Within DFT (PBEsol), monoclinic ordered CuCl₀.₂₅I₀.₇₅ (Cm) (at 2 GPa) is found to have a maximum first-shell Cl–neighbour separation r_max of 2.367 Å and a volumetric strain of -3.665 %. Within r2SCAN+D3(BJ), orthorhombic AsCl₃ (P2₁2₁2₁) (-3% uniaxial strain along [001]) is found to have a maximum first-shell Cl–neighbour separation r_max of 2.198 Å and a mean strain normal to the load axis of 0.910 %. NbCl4 (C2/m) (at 0.5 GPa) was studied in PBE+D3(BJ), where its maximum first-shell Cl–neighbour separation r_max equals 2.528 Å and its volumetric strain equals -2.940 %. Within rVV10, monoclinic FeOCl (P2/c) (-1% uniaxial strain along [100]) is found to have a maximum first-shell Cl–neighbour separation r_max of 2.366 Å and a mean strain normal to the load axis of 0.357 %. K3Na2Cl5 (Immm) (+0.5% uniaxial strain along [010]) was studied in DFT (PBEsol), where its maximum first-shell Cl–neighbour separation r_max equals 3.119 Å and its mean strain normal to the load axis equals -0.065 %. Within DFT (r2SCAN), monoclinic BaHfGe₂Cl (Cc) (+1.2% uniaxial strain along [100]) is found to have a maximum first-shell Cl–neighbour separation r_max of 2.642 Å and a mean strain normal to the load axis of -0.256 %. orthorhombic cesium copper chloride (CsCuCl₃) (C222₁) (+0.5% biaxial strain in the (001) plane) was studied in DFT (PBEsol), where its maximum first-shell Cl–neighbour separation r_max equals 2.345 Å and its lattice strain perpendicular to the (001) planes equals -0.291 %. orthorhombic CsO₃Cl (Pmn2₁) (+4.5% biaxial strain in the (100) plane) was studied in DFT (PBE), where its maximum first-shell Cl–neighbour separation r_max equals 1.514 Å and its lattice strain perpendicular to the (100) planes equals -3.115 %.